Computed values

C vacancy near the interface of SiO2 on 4H-SiC(11-20), 0.8 Å into the 4H-SiC from interface 2, at a site bonded to 1 O + 3 Si / DFT-HSE06 (remark: one site in one model; one charge is only metastable; this method missed its lab check) / position of the -1/-2 charge transition level relative to the valence-band maximum of 4H-SiC: 3.69 eV / EC − E(-1/-2) for 4H-SiC: -0.55 eV / thermodynamic charge-state transition energy (-1/-2) measured from the valence band top of amorphous SiO₂: 5.79 eV / E_CBM(a-SiO₂) − ε(-1/-2): 1.68 eV